Compound & Symmetry & System & Theory & Remark & Result \\
\hline
H-MoSTe on WSe2 (bilayer, AbA CaC, Te-Mo-S bottom to top) & - & sites lettered from the bottom, anions in capitals, strained to a common lattice & DFT (LDA) & not checked against measurements & Ev vs. top-surface vacuum level -6.167 eV; conduction band minimum relative to the top vacuum level -5.156 eV \\
reaction Al(CH3)2Cl* → Al(CH3)2* + Cl* on Al-terminated θ-CuAl2(001) precovered with 15.7 Al per nm² & - & 1.46 nm² cell & r²SCAN+rVV10//rev-vdW-DF2 & this method puts whole depositions too far uphill; the surface itself rearranges & ΔE_rxn (species adsorbed separately) 0.14 eV \\
thermal ALD of CoAl on Al/Co-terminated CoAl(110) from Co(EtCp)2, then Al(CH3)2Cl, then H2 & - & doses: 10 Pa for 2 s then 100 Pa for 10 s then 100 Pa for 10 s, with 5 s purges & a mean-field microkinetic model on rev-vdW-DF2 (worse than guessing on published processes) & this model missed its lab check; the model has no sink for the precursor's carbon, so any that stays limits growth; no growth of CoAl, with solid C favoured; that may be false, as this functional puts deposition too far uphill & net per-cycle Al growth at 200 °C 0.00 atoms/nm²; net per-cycle Co growth at 200 °C 0.00 atoms/nm² \\
clean W(110) surface & - & one impact of a neutral 25 eV Ar atom, incident along the normal, on a line that passes 0.87 Å from W at the top and 0.84 Å from W 2.1 Å below the top, slab at 0 K, depths below the host's highest atom, negative above it & r²SCAN molecular dynamics & one trajectory, not a mean & depth coordinate of the projectile at time 1.2 fs -4.17 angstrom; depth coordinate of the projectile at time 7.1 fs -3.52 angstrom; depth coordinate of the projectile at time 13 fs -2.87 angstrom; depth coordinate of the projectile at time 19 fs -2.22 angstrom; depth coordinate of the projectile at time 25.3 fs -1.58 angstrom; depth coordinate of the projectile at time 30 fs -1.24 angstrom \\
Si(100)-(2×1)-H with singly H-terminated dimer atoms & - & reaction Si-H* + SiH2(NEt2)2 → Si-SiH2(NEt2)* + HNEt2 (ligand exchange on a hydrogen-ended surface), 1.18 nm² cell & RPBE//r²SCAN+rVV10 & not checked against measurements; a higher saddle may lie on the way; a lower path may exist; crowded by its periodic images; the by-product is still bonded; the saddle covers only part of the step; the saddle may be that of another motion & Ea,rev (from adsorbed products) 0.20 eV \\
monoclinic HfO2 & P21/c & Ca on Hf's site, net spin 0 μB at charge 0 and 1 μB at charge -1, in a metastable form at charge -1 & DFT-r2SCAN & one charge is never the lowest (negative U); the carrier changes its orbital on the way; one vibration describes it poorly; the host also self-traps holes; from an extrapolated curve; such barriers missed their lab check, and real ones can be far lower & classical activation energy for hole capture at charge -1, from the CC diagram 0.93 eV; hole capture barrier from Marcus theory (initial charge state -1) 0.72 eV \\
TiO2 in the rutile structure & - & (101) film strained 25% of the way to the lattice of MoO2, space group P21/c, the ideal rutile cell's axes & DFT (LDA) & the same calculation in PBEsol on the r2SCAN+rVV10 structure missed its lab check & a-axis high-frequency permittivity ε∞ 7.32; relative permittivity at optical frequencies for E ∥ b 7.42; high-frequency dielectric constant along c 8.94 \\
SiMe3(NHSiMe3) adsorbed on bare InP(110) & - & coverage 0.68 per nm², intact & r²SCAN+rVV10 & - & shortest bond from adsorbate N to surface In 2.50 angstrom; largest Δd(Si-N) on adsorption 0.078 angstrom; largest Δd(N-H) on adsorption 0.017 angstrom \\
amorphous phase of In-Ga-Zn-O with 1:2:1 cation stoichiometry & - & Ga atom (bonded to 4 O at 1.80 to 1.86 Å), defect-free, quenched sample 2 & r²SCAN with semicore states & such values missed their lab check; a learned potential made the glass & ⁷¹Ga C_Q -13.5 MHz \\
cation-codoped polar orthorhombic Hf0.5Zr0.5O2 containing Y (3.12% of cation sites) and Ta (3.12% of cation sites) & - & stress-free, one quasi-random Hf15Zr15YTaO64 cell, uniform polarization reversal with the polar and spacer layers swapping roles & DFT-PBEsol & the same calculation in r2SCAN+rVV10 missed its lab check; another path to the same state is lower; real films switch at far lower fields & intrinsic coercive field from the maximum slope of the switching path, forward 15.2 MV/cm; ideal coercive field from the steepest point of the switching energy profile, backward 15.5 MV/cm \\
amorphous InGaZnO4 with a low mass density of 4.75 g cm⁻³ & - & O atom (bonded to 1 In, 1 Ga and 1 Zn; 3.49 Å from the defect) at interstitial H (charge +1; as a hydroxyl; nearest metals Ga at 2.6 Å, In at 2.8 Å, Ga at 2.9 Å, Zn at 3.0 Å and Zn at 3.4 Å) & HSE06 on r²SCAN geometries & such values missed their lab check; a learned potential made the glass & ¹⁷O NMR quadrupolar coupling parameter C_Q 4.97 MHz \\
B-substituted Si3Ge (P-4m2, 6.25% of Ge atoms replaced, dopant density 7.5×10²⁰ cm⁻³) & - & ordered alloy, periodic array of neutral dopants, at the undoped r2SCAN lattice, no spin-orbit coupling & DFT-r2SCAN & not checked against measurements & number of delocalised holes introduced per dopant 1 \\
gas-phase dissociative electron attachment e⁻ + MoCp2(NH2)2 → MoCp2(NH2) + NH2⁻ & - & - & PBE0-D3(BJ)//ωB97X-D3(BJ) & not checked against measurements & thermodynamic threshold energy at 0 K 1.45 eV \\
the gas-phase protolysis Si(CH3)4 + HCl → SiCl(CH3)3 + CH4 & - & - & PBE0-D3(BJ)//ωB97X-D3(BJ) & - & ΔH_rxn at 298 K -113.4 kJ mol⁻¹ \\
Ar–Hg pair (neutral atoms, isolated) & - & lowest electronic state found, head-on collision, by centre-of-mass energy & scalar-relativistic ωB97M-V & not checked against measurements & closest-approach distance at 1000 eV 0.625 angstrom; closest-approach distance at 3000 eV 0.438 angstrom \\
bare Cu(111) & - & reaction SiPh(OMe)3 → SiPh(OMe)2* + OMe* (SiPh(OMe)3 = trimethoxy(phenyl)silane), 1.48 nm² cell, gas at 10 Pa & transition-state theory on rev-vdW-DF2//r²SCAN+rVV10 & this method missed its lab check on sticking probabilities & decadic logarithm of the rate coefficient in s⁻¹ for reaction out of the adsorbed state at 250 °C 1.7 \\